Simulation summary

Formula	Case	Method	Remark	Result
clean AlN (10-10) facet	reaction GaCl3(g) → GaCl2* + Cl* (dissociative adsorption; GaCl2 goes to the N atom and Cl to the Al atom) at two top atoms that face each other across a trough (bare Al and bare N), 1.23 nm² surface cell	transition-state theory on r²SCAN+rVV10	this method missed its lab check on barriers; other bonds change too	log10 k<sub>ads</sub>→TS (k in s⁻¹) at 1100 °C 11.8; log10 k<sub>ads</sub>→TS (k in s⁻¹) at 1350 °C 12.0; log10 k<sub>ads</sub>→TS (k in s⁻¹) at 1600 °C 12.1
sigma-9 (114)[1-10] symmetric tilt grain boundary in bcc Mo containing Bi	substitutional at the most compressed Mo site, one solute per 0.84 nm²	r²SCAN	this method missed its lab check	segregation energy ΔE<sub>seg</sub> from a bulk Mo substitutional site (negative if bound) -0.70 eV
InP	hydrogen interstitial defect adjacent to an oxygen atom occupying a phosphorus lattice site, spin-1/2 defect with charge +1 in a roughly C_3v configuration	PBEsol on HSE06 geometries	this charge is never the stable one	spin population summed over all H atoms 0.22 electrons; spin population summed over all In atoms 0.37 electrons; spin population summed over all O atoms 0.06 electrons; spin population summed over all P atoms 0.35 electrons
amorphous In-Ga-Zn oxide (In:Ga:Zn = 1:3:6)	10 O atoms (those within 4 Å of the defect) at an O vacancy (charge 0; the missing O was bonded to 3 In and 1 Zn; nearest metals In at 2.0 Å, Zn at 2.4 Å, In at 2.5 Å, In at 2.5 Å and In at 3.0 Å)	r²SCAN	not checked against measurements; a learned potential made the glass; it may ionize in a larger cell	initial-state contribution to the mean oxygen 1s binding-energy shift from the same atoms in the absence of the defect 0.05 eV
adsorbate-free Co(0001)	surface Co atom (bonded to 9 Co, and to W of the adsorbate; 0.2 Å below the adsorbate-free surface's top heavy atom) beside intact adsorbed WF6, coverage 1.19 × 10¹⁴ cm⁻²	r²SCAN+rVV10	partly dissociated, with a bond stretched by over 18%	minimum Co–Co bond length 2.28 angstrom; length of the longest cobalt–cobalt bond 2.53 angstrom; Co(surface)-W(adsorbate) bond distance 2.34 angstrom
amorphous Ga-Zn-O with Ga:Zn = 1:2	Ga atom (bonded to 4 O at 1.81 to 1.91 Å), defect-free, melt-quenched sample 3	r²SCAN with semicore states	such values missed their lab check; a learned potential made the glass	⁷¹Ga NMR quadrupolar coupling parameter C_Q -23.3 MHz
monoclinic ZrO<sub>2</sub>(001) hydroxylated to 7.5 bridged OH groups/nm²	surface O atom (bonded to 2 Zr, and to Ti of the adsorbate; 0.9 Å below the adsorbate-free surface's top heavy atom; one of 2 alike) beside the adsorbed product of the step O-H* + Ti(OiPr)4 → O-Ti(OiPr)3* + iPrOH, coverage 0.93 × 10¹⁴ cm⁻²	PBEsol ΔSCF on r²SCAN+rVV10 geometries	its lab check passed, but had no case like this; the product may have lower forms	binding energy E<sub>b</sub> of the oxygen 1s level with respect to the vacuum level of the surface without adsorbates (calibrated to one measured line) 534.74 eV; O 1s core-level shift with respect to the substrate line -0.39 eV
amorphous In-Ga-Zn oxide (In:Ga:Zn = 3:2:1)	O atom (bonded to 3 In and 1 Zn at 2.03 to 2.27 Å), defect-free, quenched sample 8	r²SCAN with semicore states	such values missed their lab check; a learned potential made the glass	NQCC C_Q for ¹⁷O 2.53 MHz